First-principles data

With HISS, we obtain for Na3FeSiCO7 (space group P21/m) (remark: not the ground state) a largest spin moment on one atom of 4.189 μB.

Calculations on Ru2IrRhCo (space group C2/c) with DFT (PBEsol) yield an energy of formation of 0.06 eV/atom.

Calculations on CoNiSi2 (space group Pmc2_1) with MACE-MPA-0 (machine-learned potential) yield an energy of formation of -0.53 eV/atom.

With HSE06+D3(BJ), we obtain for Al substituting for Pt (next to 6 S) in Sn2Pt2S5Se3 (space group P3m1) (1 in 6) a theoretical widest gap near the Fermi level of 0.601 eV and a theoretical gap between filled and empty levels of 0.000 eV.

Calculations on an atomically thin sheet of SnZnS2 (space group P6_3mc) (1 layer) with rVV10 yield a cleavage energy of 0.73 J/m2.

Calculations on the (100) Sr3Au2In7 surface (space group C2/m) (15.0 Å film) with DFT (PBEsol) yield a work function of 3.51 eV.

With hybrid DFT (HSE06), we obtain for the (001) WPt2 surface (space group Cmcm) (11.3 Å film) a density of states within about 0.2 eV of the Fermi level of 0.352 states/eV per atom.

With DD-RSH-CAM, we obtain for a neutral Zn vacancy (site 3 of 3) in Mg2Zn3Se3Te2 (space group Cm) (30-atom cell) (remark: doubtful) a net spin moment of the cell of 0.000 μB.